First-principles data

| Compound | System | Functional | Remark | Site-averaged energy over all O sites above the lowest-energy form found, q = +2, locally relaxed [eV] | Standard deviation of the energy among all O sites at charge state +2 after local relaxation only [eV] |
|---|---|---|---|---|---|
| an O vacancy in amorphous In-Zn oxide (In:Zn = 1:2) | 156-atom sample no. 1 | r²SCAN | a learned potential made the glass; not checked against measurements | 1.62 | 0.63 |